Simulation summary

| Formula | System | Method | Remark | Result |
|---|---|---|---|---|
| thermal ALD cycle MoCl5 / purge / NH3 / purge for Mo on Mo(110) | doses: 10 Pa for 2 s then 100 Pa for 10 s, with 5 s purges | a mean-field microkinetic model on optB88-vdW//rev-vdW-DF2 (worse than guessing on published processes) | this model missed its lab check; no growth of Mo, with solid MoCl2 favoured; that may be false, as this functional puts deposition too far uphill; not yet steady | net Mo growth per cycle at 100 °C 0.00 atoms/nm² |
| thermal ALD, film: MoSi2, starting surface: tetragonal MoSi2(112), Si-terminated, pulse sequence: MoCl5, SiH3N(CH3)2 | doses: 10 Pa for 2 s then 100 Pa for 10 s, with 5 s purges | a mean-field microkinetic model on rev-vdW-DF2 (worse than guessing on published processes) | this model missed its lab check; some by-products' volatility is assumed; saturation is unsure, as dense layers rebuild the surface; etching, with solid C favoured; that may be false, as this functional puts deposition too far uphill; the amount may depend on the film's assumed reach | net Mo growth per cycle at 400 °C -5.0 atoms/nm²; net Si growth per cycle at 400 °C -10 atoms/nm² |
| thermal ALD of Mo3Si on Si-terminated Mo3Si(110) from MoI4, then SiH2I2 | doses: 10 Pa for 2 s then 100 Pa for 10 s, with 5 s purges | a mean-field microkinetic model on optB88-vdW//rev-vdW-DF2 (worse than guessing on published processes) | this model missed its lab check; growth from the precursor alone may be false; some by-products' volatility is assumed; self-limited growth, off the film's composition | net Mo growth per cycle at 100 °C 6.1 atoms/nm²; net Si growth per cycle at 100 °C 12 atoms/nm² |